## MnCoNi2 in Pmmm
DFT-PBEsol results
a-axis lattice constant: 2.462 Å
lattice parameter b: 3.503 Å
lattice parameter c: 4.941 Å
calculated density: 9.011 g/cc
nearest-neighbor distance averaged over all atoms: 2.439 Å
min. Co–1NN distance: 2.458 Å